formula  system  theory  remark  segregation energy relative to a substitutional site in bulk Ir (negative = favorable segregation) [eV]
zinc at the coherent Ir(111)//Ru(0001) interphase boundary  substituted for Ir at a distance of 3.3 Å from the interface, solute areal density 1/(0.77 nm²), lattice-matched with 1:1 surface cells at a relative rotation of 0°, Ru lattice strained 0.5% and 0.5%  DFT (r2SCAN)  not checked against measurements; an idealized interface, with no sites tried inside the Ru  -0.01
P segregant at the N-terminated Ir(111)/WC-type TaN(0001) coincidence interface  preferred interstitial site, one solute in every 1.02 nm², 16:13 surface cells coincident, 13.9° twist, TaN lattice strained by 2.7% and 2.7%  DFT (r2SCAN)  not checked against measurements; an idealized interface, with no sites tried inside the TaN  -2.21
Zn at the Σ3 (112)[1-10] symmetric tilt grain boundary in fcc Ir  substituting on the most open Ir site, one solute atom per 0.72 nm²  DFT (r2SCAN)  this method missed its lab check  -0.09